Pt diffusion along the coincidence-site-lattice interface between Cu(111) and N-terminated WC-structured TaN(0001), commensurate 4:3 interface supercell, rotated 30°, TaN strained -0.6%/-0.6% by r2SCAN (remark: this method missed its lab check; an idealized interface) -> substitutional platinum energy relative to the most stable platinum state there 0.00 eV, energy of the Pt–vacancy complex on Cu sites above the most stable Pt configuration there 0.39 eV